Simulation summary

According to ωB97M-V/SMD//B3LYP-D4, the second transition state for Ge–Si bond breaking in aqueous SiGe etching by H2O with the aid of NH<sub>3</sub> (cluster model GeH(SiH<sub>3</sub>)(OH)-SiH<sub>3</sub>) (3 further explicit waters, etchant at 1 mol/L, associative path; at this point: Ge-Si breaks) has a Wiberg bond index of the Ge–Si bond to the leaving group of 0.13, an intrinsic atomic orbital (IAO) charge on the Ge center of 0.94 e and a net atomic charge of the leaving Si from IAO population analysis of -0.28 e.
At the LAK on r2SCAN geometries level, an O atom (bonded to 1 In and 3 Zn at 1.96 to 2.16 Å) in amorphous In-Zn-O with In:Zn = 1:5 (pristine, quenched model 5) (remark: such values missed their lab check; a learned potential made the glass) shows a ¹⁷O quadrupole coupling C_Q (eQV_zz/h) of 2.07 MHz.
At the ωB97M-V/SMD//B3LYP-D4 level, the breaking of the Si-N bond by HF<sub>2</sub>⁻(aq) in SiN_x modeled as the cluster Si(OH)<sub>3</sub>-NHSiH<sub>3</sub> (A-type (associative) path, +1 explicit H2O, 1 M etchant) (remark: this method missed its lab check; a lower path may exist; with so few waters the barrier may be far off; ωB97M-V's Si-N barriers are far below those from measured etch rates) shows an in vacuo electronic energy contribution to the free energy of activation at 25 °C of -36.6 kJ/mol, a solvation part of ΔG<sub>act</sub> (continuum model, T = 25 °C) of 33.5 kJ/mol, a ZPE part of the Gibbs barrier (25 °C) of 7.8 kJ/mol, a finite-temperature enthalpy correction to the Gibbs free energy barrier (without ZPVE) at 25 °C of -6.1 kJ/mol and a contribution of the entropy of activation to ΔG‡ at 25 °C (−TΔS‡) of 63.5 kJ/mol.
At the r2SCAN+rVV10 level, the etch step (*O)3Si(CH3) + HF(g) + HF(g) → (*O)2SiF(CH3) + *OH + HF(g) (HF breaking the Si-O back bond, with a second HF as the proton's relay) on α-cristobalite SiO<sub>2</sub>(101) with 4.9 Si-CH<sub>3</sub> per nm² (in-plane cell area of 1.63 nm²) (remark: not checked against measurements) shows a co-adsorption energy of the two reactant molecules (negative if bound) of -0.97 eV, a reaction energy ΔE<sub>r</sub> (free reactants → free products) of 0.48 eV, a reaction energy ΔE at the most favourable site found (isolated reactants to isolated products) of -0.51 eV and a ΔE<sub>rxn</sub> from isolated reactants to adsorbed products (before desorption) of 0.25 eV.
According to DFT-r2SCAN, an O atom (bonded to 2 In and 1 Ga; 2.52 Å from the defect) at an O vacancy holding one H (charge -1; as H on metal; the missing O was bonded to 3 In and 1 Ga; nearest metals Ga at 1.9 Å, In at 2.4 Å, In at 2.6 Å, In at 2.7 Å and In at 3.1 Å) in amorphous In-Ga-O with In:Ga = 1:1 (remark: such values missed their lab check; a learned potential made the glass; it may ionize in a larger cell; metals trap two of the electrons, and in HSE06 such forms are almost never as stable as charge +1; includes a lasting rearrangement of the glass) has a ¹⁷O quadrupole coupling C_Q (eQV_zz/h) of 4.29 MHz and an asymmetry parameter η of the electric field gradient tensor of 0.25.
According to ωB97M-V/SMD//B3LYP-D4, the aqueous cleavage of the Si-N bond of Si(NH2)(OH)2-N(SiH3)2 (a cluster model of silicon nitride) by HF2⁻ with NH4⁺ (3 further explicit waters, etchant at 1 mol/L, its parts already together, associative path) (remark: this method missed its lab check; the change with temperature is unreliable; probably overstates the barrier, as another protonated group would leave first; ωB97M-V's Si-N barriers are far below those from measured etch rates) has an overall free-energy barrier ΔG‡ (80 °C, largest climb from the reactants or any earlier minimum) of 34.4 kJ/mol and a log10 of the per-bond transition state theory rate in s⁻¹ at 80 °C with 1 M preformed etchant complex of 7.8.
At the B3LYP-D4/C-PCM with 12 explicit outer waters level, [Co(C<sub>2</sub>H<sub>3</sub>N<sub>3</sub>)<sub>2</sub>(H<sub>2</sub>O)<sub>4</sub>]3+ in water (octahedral, singlet, ligand bound by 2 ring N, protonated at ring N ×2; ligand, in any protonation state: 1,2,4-triazole) shows a d<sub>av</sub>(Co–N_ring) of 1.914 Å, a mean cobalt–oxygen distance for inner-sphere water ligands of 1.925 Å, a number of H-bonds donated to outer-shell waters of 8 and a number of solute–outer water hydrogen bonds with the solute as acceptor of 1.
At the DFT-r2SCAN level, germanium-doped c-BN (F-43m) (Ge on 3.12% of N sites, 2.7×10²¹ Ge atoms per cm³) (regular array of uncharged dopant atoms, r2SCAN-optimized cell of the undoped host, site point group 3m) (remark: not checked against measurements; another form is close in energy, and other methods may prefer it) shows a mean bond distance between the germanium atom and its first neighbours of 1.834 Å, a minimum nearest-neighbor bond length d<sub>min</sub> of Ge of 1.809 Å, a maximum Ge–ligand bond length of 1.908 Å, a distance of Ge from the ideal lattice position of 0.05 Å, a total spin moment per impurity of 1 μ_B and a mean undoped-host bond length at the substitution site of 1.563 Å.
At the r2SCAN with a full core hole level, an O atom (neighbours Ga at 1.75 Å (which has 3 O), In at 2.15 Å (5 O), In at 2.26 Å (7 O); 2.79 Å from the defect) at an O vacancy (charge +2; the missing O was bonded to 2 Ga; nearest metals Ga at 2.2 Å, Ga at 2.7 Å, Ga at 2.9 Å, In at 3.4 Å and In at 3.5 Å) in amorphous In-Ga-O with In:Ga = 1:2 (remark: such values missed their lab check; a learned potential made the glass) shows a change in oxygen K-edge X-ray absorption onset energy from that of the same atom without the defect of -0.92 eV and a ΔE<sub>centroid</sub> (O K-edge XAS, relative to the same atom without the defect) of -0.21 eV.
At the r2SCAN ΔSCF on r2SCAN+rVV10 geometries level, an O atom (bonded to C and Ti, and to Mg of the surface; one of 4 alike) of intact adsorbed Ti(OiPr)4 on bare MgO(100) (coverage 0.57 per nm²) (remark: not checked against measurements) shows an O 1s XPS chemical shift vs. O bonded to C and Ti in gaseous Ti(O-i-Pr)4 of -0.85 eV, an initial-state part of the O 1s shift (relative to O bonded to C and Ti in gaseous Ti(OiPr)4) of -0.07 eV and a final-state (screening) part of the O 1s shift (relative to O bonded to C and Ti in gaseous Ti(OiPr)4) of -0.78 eV.
At the r2SCAN molecular dynamics level, the recoil ejection of H from the surface of H-terminated Si(111) with an additional 6.9 H per nm² (PKA: outermost H with 1 H–Si bond to the surface, direction: outward normal, cell: 1.15 nm², temperature: 0 K) (remark: not checked against measurements) shows an estimated residual outward kinetic energy of H after escape, for a recoil energy of 4.243 eV of 0.00 eV, an estimated residual outward kinetic energy of H after escape, for a recoil energy of 4.476 eV of 0.17 eV and an estimated residual outward kinetic energy of H after escape, for a recoil energy of 5.652 eV of 1.48 eV.
At the HSE06-D3(BJ)//r2SCAN+rVV10 level, the reaction B(C2H5)3(g) → B(C2H5)2* + C2H5* (dissociative adsorption; B(C2H5)2 goes to the N rest atom and C2H5 to the Al adatom) at an adatom and the nearest rest atom (bare Al and bare N) on clean AlN(000-1) surface with aluminum adatoms in a (2×2) arrangement (surface supercell of 1.00 nm²) (remark: not checked against measurements) shows an energy of adsorption before reaction, with negative values for bound states of -1.98 eV and an E(product) − E(separated reactants) of -3.54 eV.
According to DFT-r2SCAN, Y at the coincidence boundary between Mo (110) and TiN (001) (substituting on the most open Mo site, one solute atom per 0.84 nm², matched at 12:10 surface cells, rotated by 26.2°, TiN strained by -1.9% and -4.1%) (remark: not checked against measurements; an idealized interface, with no sites tried inside the TiN) has an energy change on moving the solute from a substitutional site in bulk Mo to the segregation site of -1.61 eV.
According to PBEsol on rescaled r2SCAN geometries, an extra He atom in amorphous TaN (mean over cells, without zero-point energy) (remark: not checked against measurements; a learned potential made the glass) has an insertion energy at the most favourable site per atom, with respect to He gas of 0.69 eV.
At the r2SCAN+rVV10 level, a gain peak (mostly the twist of CH2 bonded to C and Ir) in the infrared difference spectrum (after less before, reacting groups only, field normal to the surface, 20 cm-1 line width) of the step Pt(MeCp)Me3 → C9H15Pt* + H* (Pt(MeCp)Me3 dissociates at a C-H bond of the ring's methyl) on Ir(111), with a quarter layer of O in fcc hollows (2×2) (1.0 nm² cell) (remark: not checked against measurements; the product may have lower forms) shows a per-cell gain in infrared absorption intensity, given as that of one equally tall line of 1.0 km/mol.
At the r2SCAN on HSE06 geometries level, Nb on Zr's site next to Si on Zr's site in monoclinic ZrO2 (P21/c) (charge -1, spin 1, about C1 symmetry, nucleus: O with 1 Si at 1.69 Å, 1 Zr at 2.16 Å and 1 Nb at 2.26 Å, 2.26 Å from the atom with the most spin) (remark: in a test radical the isotropic part was over 25% off the all-electron value) shows an isotropic hyperfine parameter a for ¹⁷O of -1.91 MHz and an anisotropic ¹⁷O hyperfine coupling constant b (A∥ = a + 2b) of -1.77 MHz.
At the r2SCAN molecular dynamics level, one impact of a neutral 50 eV Ar atom on clean Cu(111) (0° incidence along the surface normal, b = 0.71 Å and b = 1.90 Å for two top-layer Cu atoms, T<sub>s</sub> = 0 K) (remark: one trajectory, not a mean) shows a kinetic energy of the remaining atoms at the end of the simulation (531 fs) of 7.02 eV, a ΔPE at the last time step (531 fs) of 10.77 eV and an energy dissipated by the damping representing the surrounding solid by the end of the 531 fs run of 27.60 eV.
At the harmonic transition-state theory on RPBE//rev-vdW-DF2 level, the reaction Al(N(CH3)2)3* + NiCl2* → Al(N(CH3)2)3Cl* + NiCl* on Al-terminated NiAl(100) (remark: close to its periodic image, so may depend on the cell's size) shows a base-10 logarithm of the per-site forward rate constant in s⁻¹ at 200 °C and unit coverages of -0.5, a base-10 logarithm of the per-site forward rate constant in s⁻¹ at 300 °C and unit coverages of 1.7, a base-10 logarithm of the per-site forward rate constant in s⁻¹ at 400 °C and unit coverages of 3.2 and a log10 of the backward rate constant in site⁻¹ s⁻¹ at 300 °C and unit coverages of 7.4.
According to DFT-HSE06, a missing arsenic atom near the interface of In<sub>0.5</sub>Ga<sub>0.5</sub>P coherently grown on GaAs(001) (d = 4.9 Å from interface 1 into GaAs, NN: 4 Ga) (remark: one site in one model; a metastable level; this method missed its lab check) has a (+3/+2) charge transition level above the VBM of GaAs of 0.08 eV, an energy from the +3/+2 defect transition level up to the GaAs CBM of 1.17 eV, a (+3/+2) charge transition level above the VBM of In<sub>0.5</sub>Ga<sub>0.5</sub>P of 0.43 eV, an energy from the +3/+2 defect transition level up to the In<sub>0.5</sub>Ga<sub>0.5</sub>P CBM of 1.33 eV, a (+1/0) charge transition level above the VBM of GaAs of 0.75 eV and an energy from the +1/0 defect transition level up to the GaAs CBM of 0.50 eV.
According to a mean-field microkinetic model on rev-vdW-DF2 (worse than guessing on published processes), thermal ALD of Pt on Pt(111) using Pt(acac)2 and H<sub>2</sub>O (doses: 10 Pa for 2 s then 100 Pa for 10 s, with 5 s purges, acac: acetylacetonate) (remark: this model missed its lab check; the model has no sink for the precursor's carbon, so any that stays limits growth; no sign that the precursor is stable; rests on which adsorbates are assumed to crowd each other; the precursor may go on decomposing, so the real window may end far lower; the film may be impure) has an atomic layer deposition window, upper temperature (scanned 50–400 °C) of 400 °C.
At the r2SCAN on HSE06 geometries level, Si on Hf's site next to a vacancy of O in HfO2 (Pca21) (charge -1, spin 1/2, on the O site with 3 Hf at a mean 2.10 Å, about C1 symmetry, nucleus: Hf with 6 O at 2.00 to 2.29 Å, 3.28 Å from the atom with the most spin) (remark: the electron may be partly the host's own; the isotropic part lacks core polarization) shows an isotropic hyperfine coupling constant of ¹⁷⁷Hf of 37.3 MHz and a ¹⁷⁷Hf anisotropic hyperfine parameter b (A∥ = a + 2b) of 3.37 MHz.
According to DFT-r2SCAN, an O atom (bonded to 3 In; 3.42 Å from the defect) at interstitial H (charge -1; as a hydroxyl; nearest metals In at 2.6 Å, In at 3.0 Å, In at 3.0 Å, In at 3.3 Å and In at 3.3 Å) in amorphous In-Zn oxide (In:Zn = 5:1) (remark: such values missed their lab check; a learned potential made the glass; the structure isn't a minimum in HSE06; it may ionize in a larger cell; metals trap two of the electrons, and in HSE06 such forms are almost never as stable as charge +1; includes a lasting rearrangement of the glass) has a ¹⁷O quadrupole coupling C_Q (eQV_zz/h) of 5.92 MHz and an asymmetry parameter η of the electric field gradient tensor of 0.29.
According to DFT-r2SCAN, the vacancy–F complex (V<sub>Ga</sub>–F<sub>O</sub>) in β-Ga<sub>2</sub>O<sub>3</sub> (C2/m) (4 O around the Ga site (mean 1.84 Å) and 3 Ga around the O site (mean 1.91 Å), M = 2 μ_B for charge 0, 1 μ_B for charge -1) (remark: the host also self-traps holes; such energies were too low in their lab check) has a vertical valence-band-to-defect transition energy, initial charge 0 of 1.52 eV.
At the binary-encounter-Bethe (BEB) theory on G0W0 levels//ωB97X-D3(BJ) level, gaseous Si3H8 (name: trisilane) (remark: not checked against measurements) shows an incident electron energy at maximum ionization cross section of 57 eV.
At the r2SCAN+rVV10//rev-vdW-DF2 level, the decomposition of *(CH3)2NNH2 to *N(CH3)2 and *NH2 on PF3-modified Mo(110) (PF3 coverage 3.6 nm⁻²) (1.12 nm² surface supercell) (remark: the same calculation in rev-vdW-DF2 missed its lab check on clean surfaces' barriers) shows a transition-state energy relative to the adsorbed reactant of 0.57 eV and a change in transition-state energy from the clean surface, with both energies relative to the gas of -0.31 eV.
At the DFT (LDA) level, P42/nmc-phase HfO<sub>2</sub> whose cation sites are 6.25% Ag and whose O sites are 4.69% vacant, the vacancies compensating the dopant (stress-free, Hf<sub>30</sub>Ag<sub>2</sub>O<sub>61</sub> SQS supercell, one configuration) (remark: not checked against measurements; the tetragonal cell is distorted, and is tetragonal only on average) shows a min(a<sub>pc</sub>, b<sub>pc</sub>, c<sub>pc</sub>) of 5.035 Å, an intermediate pseudo-cubic cell parameter of 5.040 Å and a long-axis lattice parameter of the pseudocubic cell of 5.075 Å.
At the binary-encounter-Bethe (BEB) theory on G0W0 levels//ωB97X-D3(BJ) level, gaseous ZrFCl3 (name: trichlorofluorozirconium) (remark: not checked against measurements) shows a maximum total EI cross section of 14.8 Å² and an incident electron energy at maximum ionization cross section of 76 eV.
According to PBEsol on rescaled r2SCAN geometries, an I interstitial in RuSi (Pm-3m) (most stable configuration, I on the site of a displaced Si atom, 8 Ru and 7 Si neighboring I, host Si left off lattice positions, relative to I2 gas) (remark: not checked against measurements; the small cell strains the interstitial, raising its energy) has an energy of solution ΔE<sub>sol</sub> (ZPE not included) of 11.51 eV and a dissolution energy with r2SCAN zero-point correction of 11.53 eV.
According to r2SCAN with semicore states, an O atom (bonded to 2 Ga at 1.77 to 1.79 Å) in amorphous In-Ga oxide (In:Ga = 1:5) (defect-free, quenched sample 4) (remark: such values missed their lab check; a learned potential made the glass) has a ¹⁷O quadrupole coupling C_Q (eQV_zz/h) of 5.12 MHz.
According to DFT-HSE06, a Ce-for-Al substitution in Al<sub>2</sub>MgO<sub>4</sub> spinel (Fd-3m) (remark: not checked against measurements) has a highest thermodynamically stable charge state of 1 e.
At the PBEsol on r2SCAN geometries level, Ti diffusing by the vacancy mechanism in Ni<sub>2</sub>Si (Pnma) (substitutional on the Ni site, paired with a Ni vacancy, b < a < c setting) (remark: the same calculation in r2SCAN missed its lab check) shows an activation energy of diffusion at a fixed vacancy concentration of 1.47 eV.
According to optB88-vdW//rev-vdW-DF2, O2 adsorbed on Rh(211) precovered with 2.8 CH2CHCH2 per nm² (1.07 nm² cell) (remark: the same calculation in rev-vdW-DF2 missed its lab check on clean surfaces; an adsorbed state may be short-lived; it may split as it lands) has an adsorption energy relative to that on the clean surface (positive = destabilized) of 0.24 eV.